Simulation summary

* Ga2ScY5O2 [Amm2, no. 38]: LDA DOS within ~0.2 eV of EF 0.722 states/eV per atom
* Al6Cu2AgPt [P3m1, no. 156]: PBEsol DOS within ~0.2 eV of EF 0.295 states/eV per atom
* CrMo8 [I4/mmm, no. 139], (001) biaxial strain, ε = -1%: PBEsol DOS within ~0.2 eV of EF 0.629 states/eV per atom, elastic strain energy 5.496 meV per atom, half-trace of the in-plane stress tensor (compression negative) -5.924 GPa
* Ni2GeSi [P2_1/m, no. 11]: LAK DOS within ~0.2 eV of EF 0.260 states/eV per atom
* Cu3AgSr4 [Pmm2, no. 25], uniaxial strain ε = +0.5% along [100]: BEEF-vdW DOS within ~0.2 eV of EF 0.572 states/eV per atom
* Ru2MoNb3 [P4/mmm, no. 123], (001) biaxial strain, ε = +2%: LDA (remark: doubtful) DOS within ~0.2 eV of EF 0.850 states/eV per atom
* GaWI6 [F-43m, no. 216]: HSE06 DOS within ~0.2 eV of EF 0.842 states/eV per atom
* Al5Pt3Ti [Imm2, no. 44], uniaxial strain ε = +1% along [100]: LAK DOS within ~0.2 eV of EF 0.530 states/eV per atom
* NiPtBa2Se6 [Fm-3m, no. 225]: PBEsol DOS within ~0.2 eV of EF 0.900 states/eV per atom
* BiGaCdTe [R3m, no. 160]: optB88-vdW DOS within ~0.2 eV of EF 0.057 states/eV per atom
* CoV7 [Pm-3, no. 200]: optB88-vdW DOS within ~0.2 eV of EF 1.212 states/eV per atom
* Hf2Mn3Ni [R-3m]: PBEsol DOS within ~0.2 eV of EF 0.986 states/eV per atom